DFT results

We ran LDA on a 3-layer MoS2 slab in the AbA-CaC-AcA stacking configuration (sites lettered from the bottom, anions in capitals) (remark: not checked against measurements) and found that its calculated bandgap is 0.9 eV.
We ran r2SCAN+rVV10 on Sc-doped layered hexagonal GaN (66.7% of cation sites, layers held flat) (stress-free, one quasi-random Sc32Ga16N48 cell) (remark: the same calculation in HSE06 missed its lab check) and found that its calculated bandgap (counting any defect levels) is 1.5 eV.
When perovskite-phase LaLuO3 ((001) film at -2% biaxial strain, space group P21/m) is calculated with PBEsol (remark: not checked against measurements; 4f levels left out), the calculated bandgap is 4.5 eV.
We ran PBEsol on (Ga, Y)-codoped w-AlN with Ga on 8.33% and Y on 8.33% of cation sites (stress-free, one quasi-random Al40Ga4Y4N48 cell) (remark: the same calculation in HSE06 missed its lab check) and found that its calculated bandgap (counting any defect levels) is 3.2 eV.
We ran HSE06 on r2SCAN+rVV10 geometries on wz-AlN with a cation-site In concentration of 33.3% ((0001) film at +1% biaxial strain, one quasi-random Al32In16N48 cell, uniform polarization reversal through the layered hexagonal structure) and found that its calculated bandgap (at the transition state) is 2.9 eV.
We ran HSE06 on r2SCAN+rVV10 geometries on a Bi2Se3 monolayer on a polar α-In2Se3 monolayer (1×1 on 1×1 cells, the polar layer strained to fit, the polar layer's dipole away from Bi2Se3, which lies on its sixfold side) (remark: not checked against measurements) and found that its calculated bandgap is 0.9 eV.
We ran HSE06 on r2SCAN+rVV10 geometries on polar Pca2₁ ZrO2 containing Ba on 3.12% of cation sites together with compensating O-site vacancies on 1.56% of O sites ((111) film at -2% biaxial strain, one quasi-random Zr31BaO63 cell, lowest unconstrained path found for polarization reversal in 32 formula units) and found that its calculated bandgap (at the transition state) is 5.3 eV.
When polar Pca2₁ HfO2 containing Mg on 3.12% of cation sites together with compensating O-site vacancies on 1.56% of O sites (clamped to the polar phase's (001) plane at -3% biaxial strain, in its own lowest orientation, one quasi-random Hf31MgO63 cell) is calculated with LDA (remark: not checked against measurements), the calculated bandgap (counting any defect levels) is 3.7 eV.
We ran HSE06 on r2SCAN+rVV10 geometries on polar Pca2₁ ZrO2 containing Mg on 6.25% of cation sites together with compensating O-site vacancies on 3.12% of O sites ((001) film at +2% biaxial strain, one quasi-random Zr30Mg2O62 cell) (remark: not checked against measurements) and found that its calculated bandgap (counting any defect levels) is 5.3 eV.
We ran PBEsol on wurtzite Zn0.67Mg0.33O with Y on 4.17% of the cation sites and compensating vacancies on 2.08% of the cation sites (stress-free, one quasi-random Zn29Mg16Y2O48 cell) (remark: the same calculation in HSE06 missed its lab check) and found that its calculated bandgap (counting any defect levels) is 1.4 eV.
When the α-PbO2 phase of TiO2 with 2 gallium in place of titanium and 1 oxygen vacancy per 8 formula units (lowest arrangement found, stress-free, space group P1) is calculated with HSE06 on r2SCAN+rVV10 geometries (remark: not checked against measurements; the α-PbO2-type cell's phonons weren't tested), the calculated bandgap is 4.2 eV.
We ran HSE06 on r2SCAN+rVV10 geometries on a monolayer of SnTe isostructural with SnS (at +1% biaxial strain, relaxed from a polar start) (remark: not checked against measurements) and found that its calculated bandgap is 1.2 eV.
We ran RPBE on r2SCAN+rVV10 geometries on the polar orthorhombic phase (Pca21) of bulk Hf0.5Zr0.5O2 (ordered alloy, stress-free) (remark: not checked against measurements) and found that its calculated bandgap is 4.1 eV.
When layered hexagonal (held flat) AlN with B on 6.25% of the cation sites (stress-free, one quasi-random Al45B3N48 cell) is calculated with HSE06 on r2SCAN+rVV10 geometries (remark: this method missed its lab check), the calculated bandgap (counting any defect levels) is 4.4 eV.
When AlN in the sodium chloride structure with Mg occupying 4.17% of the cation positions and O occupying 4.17% of the anion positions (stress-free, one quasi-random Al46Mg2N46O2 cell) is calculated with HSE06 on r2SCAN+rVV10 geometries (remark: this method missed its lab check), the calculated bandgap (counting any defect levels) is 6.0 eV.
We ran HSE06 on r2SCAN+rVV10 geometries on ZrO2 in the tetragonal P42/nmc structure with Sr replacing 6.25% of the cations, charge-balanced by vacancies on 3.12% of the O sites (clamped to the polar phase's (001) plane at 0% biaxial strain, in its own lowest orientation, one quasi-random Zr30Sr2O62 cell) (remark: not checked against measurements; the tetragonal cell is distorted, and is tetragonal only on average) and found that its calculated bandgap (counting any defect levels) is 5.5 eV.
We ran HSE06 on r2SCAN+rVV10 geometries on monoclinic (P21/c) HfO2 with Ti on 12.5% of the cation sites (clamped to the polar phase's (111) plane at 0% biaxial strain, in its own lowest orientation, one quasi-random Hf28Ti4O64 cell) (remark: not checked against measurements; the monoclinic phase is strongly distorted) and found that its calculated bandgap (counting any defect levels) is 4.8 eV.
We ran HSE06 on polar orthorhombic (Pca21) Hf0.5Zr0.5O2 with Fe on 12.5% of the cation sites and compensating vacancies on 3.12% of the O sites (stress-free, one quasi-random Hf14Zr14Fe4O62 cell) (remark: not checked against measurements) and found that its calculated bandgap (counting any defect levels) is 3.6 eV.
When tetragonal Hf0.5Zr0.5O2 (P42/nmc) (clamped to the polar phase's (101) plane at +3% biaxial strain, in its own lowest orientation, one quasi-random Hf16Zr16O64 cell) is calculated with r2SCAN+rVV10 (remark: not checked against measurements; the tetragonal cell is distorted, and is tetragonal only on average), the calculated bandgap is 4.7 eV.
When HfO2:Er (6.25 cat%) in the monoclinic P21/c phase with compensating V_O on 1.56% of sites (clamped to the polar phase's (001) plane at +2% biaxial strain, in its own lowest orientation, one quasi-random Hf30Er2O63 cell) is calculated with PBEsol (remark: not checked against measurements; 4f levels left out), the calculated bandgap (counting any defect levels) is 3.8 eV.
We ran PBEsol on rutile-type TiO2 with 1 Sn substituted for Ti per 8 formula units ((110) film clamped to the lattice of RuO2, space group Cm) (remark: not checked against measurements) and found that its calculated bandgap is 2.0 eV.
When polar Pca2₁ ZrO2 containing Sr on 3.12% of cation sites together with compensating O-site vacancies on 1.56% of O sites ((001) film at -2% biaxial strain, one quasi-random Zr31SrO63 cell) is calculated with r²SCAN (remark: not checked against measurements), the calculated bandgap (counting any defect levels) is 4.1 eV.
We ran HSE06 on r2SCAN+rVV10 geometries on Sc- and F-doped o-ZrO2 (Pca2₁), Sc on 6.25% of cation sites and F on 3.12% of anion sites (stress-free, one quasi-random Zr30Sc2O62F2 cell, uniform polarization reversal through the tetragonal structure) and found that its calculated bandgap (at the transition state) is 5.8 eV.
We ran HSE06 on r2SCAN+rVV10 geometries on polar orthorhombic (Pca21) ZrO2 with Y on 6.25% of the cation sites and compensating vacancies on 1.56% of the O sites ((001) film at +2% biaxial strain, one quasi-random Zr30Y2O63 cell, uniform polarization reversal with oxygen crossing the cation planes, through Pbcm) and found that its calculated bandgap (at the transition state) is 4.5 eV.
We ran HSE06 on r2SCAN+rVV10 geometries on HfO2 in the tetragonal P42/nmc structure with Er replacing 12.5% of the cations, charge-balanced by vacancies on 3.12% of the O sites (stress-free, one quasi-random Hf28Er4O62 cell) (remark: not checked against measurements; the tetragonal cell is distorted, and is tetragonal only on average; 4f levels left out) and found that its calculated bandgap (counting any defect levels) is 6.0 eV.
We ran HSE06 on P42/nmc tetragonal ZrO2 containing 12.5% scandium and 12.5% niobium on the metal sites (stress-free, one quasi-random Zr24Sc4Nb4O64 cell) (remark: not checked against measurements) and found that its calculated bandgap (counting any defect levels) is 5.0 eV.
When layered hexagonal ZnO alloyed with Li and In (8.33% and 8.33% of the cation sublattice, respectively), flat layers imposed (stress-free, one quasi-random Zn40Li4In4O48 cell) is calculated with HSE06 on r2SCAN+rVV10 geometries (remark: this method missed its lab check), the calculated bandgap (counting any defect levels) is 2.2 eV.
We ran r²SCAN on m-ZrO2 (P21/c) (clamped to the polar phase's (101) plane at +1% biaxial strain, in its own lowest orientation) (remark: not checked against measurements) and found that its calculated bandgap is 4.5 eV.
We ran HSE06 on r2SCAN+rVV10 geometries on Yb-doped layered hexagonal GaN (8.33% of cation sites, layers held flat) (stress-free, one quasi-random Ga44Yb4N48 cell) (remark: this method missed its lab check; 4f levels left out) and found that its calculated bandgap (counting any defect levels) is 2.6 eV.
When the 180° domain wall on (10-10) in wurtzite InN (the zigzag inversion boundary IDB*, at +2% biaxial strain across the polar axis) is calculated with HSE06 on r2SCAN+rVV10 geometries (remark: not checked against measurements; small changes of the gap are unreliable), the calculated bandgap (of a single domain, on the supercell's k-mesh) is 0.6 eV, the calculated bandgap (with the walls, on the supercell's k-mesh) is 0.6 eV, the VBM energy measured from the VBM of a single domain is 0.00 eV and the CBM relative to the single-domain CBM is 0.02 eV.
We ran PBEsol on wz-AlN with a cation-site Gd concentration of 33.3% ((0001) film at -2% biaxial strain, one quasi-random Al32Gd16N48 cell) (remark: the same calculation in HSE06 missed its lab check; 4f levels left out) and found that its calculated bandgap (counting any defect levels) is 2.6 eV.
We ran HSE06 on r2SCAN+rVV10 geometries on P/N co-substituted anatase TiO2 with 2 P on the Ti sublattice and 2 N on the O sublattice per 8 f.u. (lowest arrangement found, stress-free, space group P21) (remark: not checked against measurements) and found that its calculated bandgap is 3.3 eV.